First-principles data

crystal; space group; case; method; remark; result
HfZrTiS6; Cm, no. 8; +1.2% uniaxial strain along [010]; PET-OMAD-S+D3(BJ) (machine-learned potential); -; softest optical mode frequency at q = 0 (negative if unstable) 61.61 cm⁻¹
NbTiSi; Fmmm; -; r²SCAN; -; "electronic density of states near the Fermi level (within about 0.2 eV) 0.655 states/eV per atom; unscreened plasma energy averaged over polarisation directions 3.681 eV; (ρλ)_avg over directions 13.79 10⁻¹⁶ Ω m²"
LaLu3N2Se2F2; Cm; -; HSE06; doubtful: it includes the strain energy of another functional's geometry; La2NSeF–Lu2NSeF mixing energy (C2/m endmembers as reference) 42.91 meV per atom
Pd3In; Pm-3m, no. 221; +1.6% uniaxial strain along [110], other dimensions held; HSE06; without LO-TO splitting; top zone-centre optical mode 187 cm⁻¹
Ba2AlAsO6; Fm-3m, no. 225; -; AM05; -; conduction-band effective mass 0.17 m_e
AgZn2GaTe4; I-42m, no. 121; -; SG4; -; heat of formation -0.27 eV per atom
Mn4Al3In; I4/mmm, no. 139; -; r²SCAN; -; "crystallographic density Dx 5.890 g/cm3; mean nearest-neighbour (NN) spacing 2.736 Å; a-axis lattice constant 5.533 Å; c 7.652 Å; average nearest-neighbor distance around Al (CN = 12) 2.746 Å; average nearest-neighbor distance around In (CN = 12) 2.746 Å"
AgInSn2; P4/mmm, no. 123; +4.5% shear strain between [100] and [001]; HISS; doubtful; E_strained − E_unstrained 1.683 meV per atom
In4Al2NSb2As3; Pm, no. 6; -; PET-OMat-S (machine-learned potential); -; bulk modulus B 52 GPa
ScFClI; R3m, no. 160; -; HISS; -; theoretical minimum vertical band gap 2.890 eV
BeAu2I3Br; Cm, no. 8; -; PBEsol; -; theoretical E_gap 1.21 eV
CoPdNi2N; P4/mmm, no. 123; -; r²SCAN; -; volume 10.8 Å³/atom
Nb2CuSn; P4/mmm; -; r²SCAN; -; "electronic density of states near the Fermi level (within about 0.2 eV) 0.412 states/eV per atom; unscreened plasma energy averaged over polarisation directions 5.146 eV; Drude ħω_p (ab-plane component) 5.348 eV; unscreened plasma frequency along c 4.716 eV; (ρλ)_avg over directions 12.95 10⁻¹⁶ Ω m²; basal-plane ρλ 12.73 10⁻¹⁶ Ω m²"
Ba2MgSeO6; Fm-3m; -; HSE06; -; volume 12.5 Å³/atom
Zn2SnTe2Se2; P2, no. 3; at 4 GPa; PBEsol; -; volume 25.6 Å³/atom
Co7Al2; P-3m1, no. 164; -; HSE06; doubtful; volume 12.0 Å³/atom
TaPd2; Cmcm; +1.6% biaxial strain in the (001) plane; WC; -; electronic density of states near the Fermi level (within about 0.2 eV) 0.797 states/eV per atom
Ca2IrGaN; P4/mmm, no. 123; -; HSE06; -; heat of formation -0.52 eV per atom
InAl2PAs2; P3m1, no. 156; -1% uniaxial strain along [0001]; r²SCAN; -; "softest optical mode frequency at q = 0 (negative if unstable) 52.31 cm⁻¹; lattice thermal conductivity at room temperature, averaged over x, y and z 22.25 W/m-K; lattice thermal conductivity κ⊥ (normal to c) at room temperature 26.24 W/m-K; lattice thermal conductivity parallel to c (300 K) 14.28 W/m-K; κl,avg (300 K, no isotope scattering) 22.28 W/m-K"
VCo3Al2; P4/mmm, no. 123; +2.4% uniaxial strain along [001]; PBEsol+DMFT; -; "maximum PM-phase persistent d-shell moment 0.425 μ_B; max. instantaneous d moment 1.890 μ_B; quasiparticle mass enhancement 1.602"
Ca2SnF8; C2/m, no. 12; on the lattice of Sr2SnF8; RS-DDH; -; theoretical E_gap 10.01 eV
KCoS2; R3m, no. 160; -; mBEEF; -; volume 18.6 Å³/atom
RbKAg2Te2; P-3m1, no. 164; -; PBEsol; -; theoretical E_gap 0.45 eV
HfZrPtSe3STe2; Cm; -; rVV10; doubtful: the cell and its end members may not have kept one structure; Hf2PtSe3STe2–Zr2PtSe3STe2 mixing energy (Cm endmembers as reference) -2.241 meV per atom